Relaxed structures from a DFT study of the etch step (*Si)2SiCl2 → the surface without it + SiCl2(g) (SiCl2 leaving; once the site has reacted with 1 HCl) on Si0.5Ge0.5(100)-(2×1), with one Cl on each dimer atom

They can include metastable forms, forms that only their symmetry keeps from distorting, and reference structures, such as a clean host or a free molecule. Many lattices were held, and may come from another functional. Learned potentials proposed many of the starting structures, and made any amorphous part.

A slab (9 Cl, 28 Ge, 17 H and 28 Si atoms), relaxed in r2SCAN+rVV10 with the first 32 atoms held:
82
Lattice="11.0667 0 0 0 11.0667 0 0 0 27.5" pbc="T T F"
H 3.596 0.844 6.008
H 9.13 0.837 6.005
H 4.705 1.918 6.013
H 10.255 1.961 6.027
H 0.814 3.578 6.035
H 6.37 3.603 6.013
H 1.926 4.693 6.019
H 7.489 4.716 6.039
H 9.122 6.337 6.039
H 3.593 6.367 6
H 4.722 7.495 6.027
H 10.248 7.492 6.04
H 0.82 9.111 6.042
H 6.348 9.117 6.04
H 1.931 10.231 6.012
H 7.464 10.232 6.009
Ge 2.767 0 6.954
Ge 8.3 0 6.954
Si 0 2.767 6.954
Ge 5.533 2.767 6.954
Ge 2.767 5.533 6.954
Si 8.3 5.533 6.954
Si 0 8.3 6.954
Si 5.533 8.3 6.954
Si 1.383 1.383 8.337
Ge 6.917 1.383 8.337
Si 4.15 4.15 8.337
Ge 9.683 4.15 8.337
Si 1.383 6.917 8.337
Si 6.917 6.917 8.337
Ge 4.15 9.683 8.337
Ge 9.683 9.683 8.337
Si 2.721 2.795 9.674
Si 0.056 5.507 9.713
Ge 5.539 5.531 9.718
Ge 2.76 8.279 9.727
Si 8.268 8.286 9.675
Si 5.521 11.054 9.728
Ge 0.009 0.059 9.754
Ge 8.324 2.754 9.789
Ge 9.676 6.899 11.008
Si 1.38 9.672 11.039
Ge 4.042 1.352 11.053
Si 1.376 4.097 11.136
Si 6.928 4.179 11.091
Ge 6.916 9.667 11.118
Si 9.728 1.426 11.206
Ge 4.168 6.918 11.196
Ge 5.51 2.759 12.401
Si 8.299 5.544 12.404
Ge 11.017 8.393 12.394
Si 2.701 10.957 12.458
Ge 8.43 10.993 12.537
Si 0.045 2.764 12.615
Ge 2.73 5.494 12.579
Si 5.582 8.284 12.581
Ge 6.974 1.409 13.814
Si 4.189 9.725 13.819
Si 1.333 1.198 13.916
Ge 9.721 4.296 13.933
Si 7.069 6.946 13.85
Ge 1.31 6.99 13.865
Si 10.058 9.956 13.929
Ge 4.311 4.276 14.015
Ge 3.495 2.136 14.769
Si 5.219 0.395 15.014
Ge 8.908 8.074 14.957
Ge 7.818 3.308 15.096
Si 10.531 6.238 15.146
Si 6.221 5.169 15.16
Ge 2.576 8.598 15.159
H 1.57 9.632 15.708
Si 0.849 1.167 16.221
Cl 0.372 3.102 16.638
Cl 3.455 7.695 16.919
Cl 5.711 10.94 16.929
Cl 8.211 8.413 17.008
Cl 10.585 11.018 17.137
Cl 2.652 0.963 17.247
Cl 8.102 2.729 17.172
Cl 5.887 5.469 17.153
Cl 10.932 6.118 17.161

A slab (9 Cl, 28 Ge, 17 H and 28 Si atoms), relaxed in r2SCAN+rVV10 with the first 32 atoms held:
82
Lattice="11.0667 0 0 0 11.0667 0 0 0 27.5" pbc="T T F"
H 3.596 0.844 6.008
H 9.13 0.837 6.005
H 4.705 1.918 6.013
H 10.255 1.961 6.027
H 0.814 3.578 6.035
H 6.37 3.603 6.013
H 1.926 4.693 6.019
H 7.489 4.716 6.039
H 9.122 6.337 6.039
H 3.593 6.367 6
H 4.722 7.495 6.027
H 10.248 7.492 6.04
H 0.82 9.111 6.042
H 6.348 9.117 6.04
H 1.931 10.231 6.012
H 7.464 10.232 6.009
Ge 2.767 0 6.954
Ge 8.3 0 6.954
Si 0 2.767 6.954
Ge 5.533 2.767 6.954
Ge 2.767 5.533 6.954
Si 8.3 5.533 6.954
Si 0 8.3 6.954
Si 5.533 8.3 6.954
Si 1.383 1.383 8.337
Ge 6.917 1.383 8.337
Si 4.15 4.15 8.337
Ge 9.683 4.15 8.337
Si 1.383 6.917 8.337
Si 6.917 6.917 8.337
Ge 4.15 9.683 8.337
Ge 9.683 9.683 8.337
Si 2.721 2.794 9.674
Si 0.056 5.508 9.712
Ge 5.539 5.531 9.718
Ge 2.759 8.279 9.726
Si 8.268 8.286 9.675
Si 5.523 11.054 9.727
Ge 0.009 0.059 9.755
Ge 8.323 2.755 9.788
Ge 9.676 6.898 11.008
Si 1.381 9.672 11.04
Ge 4.041 1.349 11.051
Si 1.375 4.1 11.135
Si 6.924 4.176 11.091
Ge 6.917 9.669 11.118
Si 9.728 1.43 11.205
Ge 4.169 6.922 11.195
Ge 5.505 2.756 12.402
Si 8.296 5.544 12.4
Ge 11.017 8.392 12.393
Si 2.699 10.958 12.46
Ge 8.429 10.998 12.537
Si 0.044 2.77 12.614
Ge 2.727 5.501 12.578
Si 5.579 8.291 12.581
Ge 6.969 1.41 13.819
Si 7.068 6.95 13.84
Si 4.186 9.728 13.824
Si 1.337 1.209 13.916
Ge 9.716 4.299 13.933
Ge 1.31 6.993 13.872
Si 10.055 9.957 13.924
Ge 4.304 4.281 14.011
Ge 3.491 2.144 14.776
Ge 8.905 8.076 14.95
Si 5.212 0.4 15.019
Ge 7.808 3.318 15.096
Si 6.213 5.181 15.149
Si 10.525 6.24 15.146
Ge 2.565 8.611 15.167
H 1.55 9.657 15.676
Si 0.831 1.168 16.216
Cl 0.342 3.101 16.633
Cl 5.695 10.942 16.935
Cl 3.402 7.746 16.966
Cl 8.2 8.42 16.998
Cl 5.858 5.502 17.134
Cl 10.569 11.017 17.132
Cl 8.07 2.749 17.178
Cl 10.915 6.116 17.162
Cl 2.632 0.979 17.251

A slab (9 Cl, 28 Ge, 17 H and 28 Si atoms), relaxed in r2SCAN+rVV10 with the first 32 atoms held:
82
Lattice="11.0667 0 0 0 11.0667 0 0 0 27.5" pbc="T T F"
H 3.596 0.844 6.008
H 9.13 0.837 6.005
H 4.705 1.918 6.013
H 10.255 1.961 6.027
H 0.814 3.578 6.035
H 6.37 3.603 6.013
H 1.926 4.693 6.019
H 7.489 4.716 6.039
H 9.122 6.337 6.039
H 3.593 6.367 6
H 4.722 7.495 6.027
H 10.248 7.492 6.04
H 0.82 9.111 6.042
H 6.348 9.117 6.04
H 1.931 10.231 6.012
H 7.464 10.232 6.009
Ge 2.767 0 6.954
Ge 8.3 0 6.954
Si 0 2.767 6.954
Ge 5.533 2.767 6.954
Ge 2.767 5.533 6.954
Si 8.3 5.533 6.954
Si 0 8.3 6.954
Si 5.533 8.3 6.954
Si 1.383 1.383 8.337
Ge 6.917 1.383 8.337
Si 4.15 4.15 8.337
Ge 9.683 4.15 8.337
Si 1.383 6.917 8.337
Si 6.917 6.917 8.337
Ge 4.15 9.683 8.337
Ge 9.683 9.683 8.337
Si 2.723 2.797 9.664
Si 0.05 5.517 9.723
Ge 5.545 5.526 9.72
Ge 2.778 8.256 9.723
Si 8.269 8.29 9.68
Si 5.535 11.05 9.741
Ge 11.061 0.054 9.75
Ge 8.308 2.768 9.773
Ge 4.06 1.37 11.033
Ge 9.666 6.919 11.034
Si 1.415 9.686 10.999
Si 1.376 4.097 11.126
Si 6.931 4.179 11.1
Si 9.691 1.436 11.183
Ge 4.183 6.898 11.216
Ge 6.931 9.642 11.157
Ge 5.496 2.782 12.388
Si 8.282 5.559 12.428
Ge 0.014 8.406 12.384
Si 2.665 11.018 12.412
Si 0.033 2.729 12.565
Ge 2.745 5.456 12.589
Si 5.575 8.28 12.629
Ge 8.388 11.058 12.595
Si 4.111 9.736 13.778
Si 1.108 1.032 13.874
Ge 6.817 1.368 13.876
Ge 9.71 4.239 13.888
Si 7.038 6.91 13.928
Ge 1.317 6.965 13.858
Si 10.091 9.973 13.91
Ge 4.173 4.052 14.017
Ge 7.782 3.271 15.027
Si 4.99 0.39 15.082
Ge 3.115 2.002 15.069
Si 10.584 6.113 15.137
Ge 8.977 8.005 15.087
Si 6.104 5.055 15.202
Ge 2.598 8.54 15.172
H 1.697 9.464 16.015
Cl 3.774 7.39 16.586
Si 10.851 2.039 17.006
Cl 5.43 10.899 17.003
Cl 8.247 2.6 17.103
Cl 0.017 5.693 17.077
Cl 8.31 8.323 17.128
Cl 2.764 2.454 17.182
Cl 5.974 5.239 17.239
Cl 10.643 11.035 17.354
Cl 10.961 2.728 18.973

A slab (7 Cl, 28 Ge, 17 H and 27 Si atoms), relaxed in r2SCAN+rVV10 with the first 32 atoms held:
79
Lattice="11.0667 0 0 0 11.0667 0 0 0 27.5" pbc="T T F"
H 3.596 0.844 6.008
H 9.13 0.837 6.005
H 4.705 1.918 6.013
H 10.255 1.961 6.027
H 0.814 3.578 6.035
H 6.37 3.603 6.013
H 1.926 4.693 6.019
H 7.489 4.716 6.039
H 9.122 6.337 6.039
H 3.593 6.367 6
H 4.722 7.495 6.027
H 10.248 7.492 6.04
H 0.82 9.111 6.042
H 6.348 9.117 6.04
H 1.931 10.231 6.012
H 7.464 10.232 6.009
Ge 2.767 0 6.954
Ge 8.3 0 6.954
Si 0 2.767 6.954
Ge 5.533 2.767 6.954
Ge 2.767 5.533 6.954
Si 8.3 5.533 6.954
Si 0 8.3 6.954
Si 5.533 8.3 6.954
Si 1.383 1.383 8.337
Ge 6.917 1.383 8.337
Si 4.15 4.15 8.337
Ge 9.683 4.15 8.337
Si 1.383 6.917 8.337
Si 6.917 6.917 8.337
Ge 4.15 9.683 8.337
Ge 9.683 9.683 8.337
Si 2.727 2.796 9.666
Si 0.053 5.516 9.724
Ge 5.542 5.526 9.72
Ge 2.783 8.25 9.719
Si 8.268 8.294 9.679
Si 5.539 11.05 9.739
Ge 11.059 0.053 9.752
Ge 8.301 2.774 9.774
Ge 4.081 1.381 11.033
Ge 9.666 6.922 11.027
Si 1.422 9.68 10.99
Si 1.381 4.095 11.129
Si 6.921 4.181 11.106
Si 9.679 1.434 11.18
Ge 4.184 6.897 11.221
Ge 6.926 9.642 11.161
Ge 5.501 2.785 12.418
Si 8.276 5.57 12.416
Ge 0.028 8.394 12.377
Si 2.697 11.005 12.386
Ge 8.364 0.004 12.601
Si 0.024 2.725 12.555
Ge 2.753 5.45 12.599
Si 5.575 8.279 12.64
Si 1.126 1.001 13.809
Si 4.114 9.737 13.794
Ge 6.814 1.382 13.923
Ge 9.682 4.239 13.856
Si 7.037 6.904 13.937
Ge 1.317 6.952 13.868
Si 10.081 9.962 13.875
Ge 4.161 4.041 14.046
Si 4.962 0.403 15.109
Ge 3.054 1.998 15.113
Ge 7.824 3.258 15.097
Si 10.58 6.082 15.134
Ge 8.995 7.998 15.086
Si 6.121 5.037 15.221
Ge 2.584 8.545 15.175
H 1.667 9.487 15.984
Cl 3.729 7.427 16.637
Cl 5.403 10.916 17.029
Cl 8.457 2.66 17.087
Cl 11.064 5.606 17.064
Cl 8.4 8.409 17.135
Cl 2.591 2.467 17.181
Cl 5.986 5.279 17.25
